Q: What does r2SCAN meta-GGA give for Co₃Ge₄ (C2/m)?
A: The average volume per atom is 14.0 A^3/atom.

Task: estimate the r2SCAN meta-GGA result for Na₃BiPu₂S₆ (C2/m).
Answer: mean Bader effective charge Q_B of Na 0.87 e, mean Bader effective charge Q_B of Bi 1.38 e, mean Bader effective charge Q_B of Pu 1.82 e and mean Bader effective charge Q_B of S -1.27 e

Q: What does r2SCAN shifted to the HSE06 gap give for K₂AgPu₃O₁₂ (C2/m)?
A: The theoretical absorption onset energy minus bandgap is 0.09 eV, the direct-transition absorption onset at α = 10 × 10⁴ cm⁻¹ is 2.76 eV, the direct-transition absorption coefficient α(589 nm) is 0.88 per μm and the ideal solar cell efficiency for a 0.5 μm thick absorber with direct absorption only is 19.2 %.

Task: estimate the r2SCAN meta-GGA result for GdFe₂AsN (Cmcm).
Answer: plasma frequency ω_p 1.42 eV, rms band velocity at the Fermi level 2.03 ×10⁵ m/s, product of electrical resistivity ρ and carrier mean free path λ 53.3 ×10⁻¹⁶ Ω m², ω_p,min 1.09 eV, maximum Drude plasma frequency 1.83 eV and resistivity–mean free path product along the best axis 36.1 ×10⁻¹⁶ Ω m²

Q: What does r2SCAN+U give for Cs₃PuBr₆ (P2₁/c)?
A: The J_s is 0.13 T.

Q: What does r2SCAN meta-GGA give for ordered Ca₂Mg₀.₅Zn₀.₅ (P4/mmm)?
A: The imaginary part of the interband dielectric function at 3 eV is 3.3 and the imaginary part of the interband dielectric function at 5 eV is 2.8.

Q: What does r2SCAN meta-GGA give for NaCa₃RhO₆ (R-3c)?
A: The energy separation to the next valence band of the same spin is 0.00 eV.

Q: What does r2SCAN meta-GGA give for Sc3MgZn8 (P3m1)?
A: The incompressibility is 88 GPa.